transition-state theory on optB88-vdW//r2SCAN+rVV10 (no better than guessing on published processes) gives the initial uptake of tetrakis(dimethylamido)hafnium with no inhibitor on a-MoO₃ (4.1 OH/nm², model of Mo native oxide) vs. a-HfO₂ (6.7 OH/nm²) (precursor pressure at the surface 10 Pa) (remark: r2SCAN+rVV10 missed its lab check on sticking probabilities; first steps on ideal surfaces, not a film's selectivity; one patch of a glass that a learned potential made; this approach missed its lab check on selectivity; uptake on oxidised Mo may be too high) a log10 of the uptake rate on oxidised Mo over that on HfO2 (150 °C) of 0.0, a log10 of the uptake rate on oxidised Mo over that on HfO2 (250 °C) of 0.0 and a log10 of the uptake rate on oxidised Mo over that on HfO2 (350 °C) of 0.0.